Simulation summary

With DFT-r2SCAN, we obtain for Pd2NiPtSi2 (P21/m) (2 + 2 superlattice) an average distance between Ni and its 8 nearest neighbours of 2.444 Å and an average distance between Pt and its 8 nearest neighbours of 2.533 Å.